{"formula": "Rh2BiSb", "sg": "P-6m2", "xc": "r2SCAN", "resistivity × MFP, worst axis [×10⁻¹⁶ Ω m²]": 13.8}
{"formula": "Ti-Co-Pt compound TiCoPt₂", "sg": "P4/mmm", "xc": "r2SCAN", "resistivity × MFP, worst axis [×10⁻¹⁶ Ω m²]": 54.3}
{"formula": "Ba3Cu2In9", "sg": "Immm", "xc": "r2SCAN", "resistivity × MFP, worst axis [×10⁻¹⁶ Ω m²]": 31.6}
{"formula": "ordered Ba₀.₅Sr₀.₅", "sg": "P6̄m2", "xc": "r2SCAN", "resistivity × MFP, worst axis [×10⁻¹⁶ Ω m²]": 102}